Within PBEsol+D3(BJ), AlSe2 (space group P-3m1) (remark: doubtful: it includes the strain energy of another functional's geometry) is found to have an energy relative to the P1 structure of -11.95 meV/atom.
Within LDA, rutile-type SiO$_{2}$ (remark: doubtful: it includes the strain energy of another functional's geometry) is found to have an energy relative to the P1 structure of -51.08 meV/atom.